DFT results

[LDA] VCoGe2 [P4/nmm]: density of states within about 0.4 eV of the Fermi level = 0.881 states/eV per atom